* TaNbO2I4 (Cm): rVV10 ω_max(Γ) of the simulation cell 405.4 cm^-1
* Ge1 S2 (P2₁, No. 4): DFT-PBEsol ω_max(Γ) of the simulation cell 413.3 cm^-1
* wurtzite GaAs (P63mc): DFT-r2SCAN ω_max(Γ) of the simulation cell 267.1 cm^-1
* As2 Cd2 Ge2 P2 Pb1 Sn1 (P1, No. 1): DFT-HSE06 ω_max(Γ) of the simulation cell 329.6 cm^-1, CdSnGePAs–CdPbGePAs mixing energy (P1 endmembers as reference) 3.766 meV/atom
* Ge3 N4 (I4̄3d, No. 220): r2SCAN+D3(BJ) ω_max(Γ) of the simulation cell 865.3 cm^-1
* In2AlGaSSe3 (Cm): HSE06+D3 ω_max(Γ) of the simulation cell 385.6 cm^-1, In₂Ga₂SSe₃–In₂Al₂SSe₃ mixing energy (Cm endmembers as reference) -4.940 meV/atom
* Li4SO3H4 (Pm): PBE0 ω_max(Γ) of the simulation cell 3780 cm^-1
* MgInAlS4 (I-4): DFT-r2SCAN ω_max(Γ) of the simulation cell 449.6 cm^-1
* Ga2 Ge3 Lu2 O14 Si1 (C2/m, No. 12): DFT-r2SCAN ω_max(Γ) of the simulation cell 893.5 cm^-1
* CaCuO2 (C2/m), on the lattice of CaAuO2: DFT-PBEsol ω_max(Γ) of the simulation cell 571.0 cm^-1
* ZnCd3O8 (R-3): DFT-HSE06 ω_max(Γ) of the simulation cell 979.5 cm^-1, ZnO₂–CdO₂ mixing energy (Pa3̄ endmembers as reference) 22.07 meV/atom
* La1 O9 Sc5 (Cm, No. 8): PET-MAD-S 1.6 (machine-learned potential) ω_max(Γ) of the simulation cell 668.2 cm^-1
* K4 Na4 O1 S1 Se2 (I4mm, No. 107): MACE-MPA-0 (machine-learned potential) ω_max(Γ) of the simulation cell 250.0 cm^-1
* Ge1 Si1 Sn1 Sr2 (Pm, No. 6): PET-OMat-S (machine-learned potential) ω_max(Γ) of the simulation cell 297.8 cm^-1, Sr₂SnGe₂–Sr₂SnSi₂ mixing energy (Cmmm endmembers as reference) 6.137 meV/atom
* RbNaPtC2 (P3m1): DFT-r2SCAN ω_max(Γ) of the simulation cell 1835 cm^-1
* Al8 As4 P3 Sb1 (Pm, No. 6): DFT-HSE06 ω_max(Γ) of the simulation cell 450.1 cm^-1
* LaYO3 (C2/m): DFT-PBEsol ω_max(Γ) of the simulation cell 555.5 cm^-1
* As2 Cu2 K1 Na3 (Pm, No. 6): DFT-HSE06 ω_max(Γ) of the simulation cell 282.9 cm^-1, Na₂CuAs–K₂CuAs mixing energy (Cmcm endmembers as reference) 24.05 meV/atom
* Al2 Au2 S1 Se3 (P1, No. 1): DFT-HSE06 ω_max(Γ) of the simulation cell 409.2 cm^-1, AuAlS₂–AuAlSe₂ mixing energy (P2/c endmembers as reference) 7.937 meV/atom
* As1 B2 P1 (Cm, No. 8): DFT-HSE06 ω_max(Γ) of the simulation cell 792.9 cm^-1, BAs–BP mixing energy (P63mc endmembers as reference) 16.11 meV/atom
* As1 Cs3 Ga3 H3 Sb2 (R3, No. 146): DFT-HSE06 ω_max(Γ) of the simulation cell 1623 cm^-1, CsGaSbH–CsGaAsH mixing energy (P3m1 endmembers as reference) 0.784 meV/atom
* Li2PbGeSe3S (Cm): DFT-HSE06 ω_max(Γ) of the simulation cell 377.9 cm^-1, Li₂PbGeSe₄–Li₂PbGeS₄ mixing energy (I4̄2m endmembers as reference) -0.484 meV/atom
* Ba3MgO4 (R-3c): r2SCAN+D4 ω_max(Γ) of the simulation cell 648.4 cm^-1
* K3NaSiCN4 (Cm): DFT-PBEsol ω_max(Γ) of the simulation cell 1948 cm^-1
* O2 Ra1 Sr1 (R3̄m, No. 166): DFT-PBEsol ω_max(Γ) of the simulation cell 395.2 cm^-1
* Br1 F2 I1 Pd1 Rb2 (Pm, No. 6): r2SCAN+D3(BJ) ω_max(Γ) of the simulation cell 413.2 cm^-1
* VGaF3 (Pm-3m): SevenNet-0 (machine-learned potential) ω_max(Γ) of the simulation cell 391.0 cm^-1
* NaScTiPbO6 (R3): DFT-r2SCAN ω_max(Γ) of the simulation cell 709.2 cm^-1, NaScPb₂O₆–NaScTi₂O₆ mixing energy (R3 endmembers as reference) 5.379 meV/atom
* Ag3 Cu2 Sr1 (R3m, No. 160): MACE-MPA-0 (machine-learned potential) ω_max(Γ) of the simulation cell 200.9 cm^-1
* ordered PbSe₁.₅S₀.₅ (Fmm2, No. 42): DFT (LDA) ω_max(Γ) of the simulation cell 345.2 cm^-1
* Ca6SiGeO2 (Fm-3m): DFT-HSE06 ω_max(Γ) of the simulation cell 391.1 cm^-1
* Ba4 Lu3 O10 Y1 (C2, No. 5): DFT-r2SCAN ω_max(Γ) of the simulation cell 652.1 cm^-1, Ba₂Lu₂O₅–Ba₂Y₂O₅ mixing energy (Ima2 endmembers as reference) -2.396 meV/atom